Simulation summary

[r2SCAN+rVV10] orthorhombic Cs2PtTe2 [Immm]: magnetization M = 0.00 Bohr magnetons per atom
[r²SCAN] Rh3Te8 [R-3]: ΔHf = -0.39 eV per atom
[r²SCAN] monoclinic Sr3ThHf2N6 [C2/m]: average volume per atom = 15.6 A^3/atom
[r2SCAN+U] Ruddlesden–Popper Sr2FeO3F: ⟨γ⟩_Wulff = 0.75 J/m^2, relative area of the most exposed facet family in the Wulff construction = 51 %, flatness of the equilibrium crystal shape = 1.49, elongation of the Wulff shape = 1, sphericity of the Wulff shape = 0.87, energy of formation of a 5 nm nanocrystal = -2.821 eV per atom
[r²SCAN] orthorhombic Fe2PdAl2B2 [Cmmm]: largest atom-resolved magnetic moment = 1.65 μB, spontaneous magnetization = 0.00 T, abs(P(EF)) = 0.00 %, lowest energy among non-FM spin configurations, referenced to FM = -21 meV per magnetic atom
[r2SCAN+rVV10] triclinic AlRhBr2Cl4 [P-1]: average volume per atom = 25.7 A^3/atom
[r2SCAN+rVV10] Zn2GeTe4 [I-42m], (101) surface: surface energy = 0.40 J/m^2
[r²SCAN] NiP [P63/mmc], (11-22) surface, no spin: work function φ = 5.09 eV